| Compound | Space group | System | Functional | Result |
|---|---|---|---|---|
| ZrRhSn | P-62c | - | DFT (LDA) | near-Fermi-level density of states (DOS, window half-width ≈ 0.4 eV) 0.429 states/eV per atom |
| SrAu2Ga2 | P4/nmm | - | BEEF-vdW | near-Fermi-level density of states (DOS, window half-width ≈ 0.4 eV) 0.451 states/eV per atom |
| Sc3S2 | R-3c | (0001) slab, 5.8 Å film | DFT-r2SCAN | workfunction 4.27 eV |
| Hf5Te4 | I4/m | (110) slab, 7.5 Å film | r2SCAN+rVV10 | γ_surf 0.71 J/m^2 |